Computed values

## Bi4Sb2Te5Se (P3m1, No. 156), neutral Te(Bi) defect (site 3 of 4), calculated in a cell of 36 atoms
PBE+D3(BJ) results
average outward displacement of the defect's nearest neighbors: -0.020 Å
largest displacement magnitude among host-lattice atoms: 0.067 Å

## β-BiI (C2/m), S substituting for I (site 2 of 2), 1 in 12
MACE-MPA-0+D3(BJ) (machine-learned potential) results
substitution energy: 0.70 eV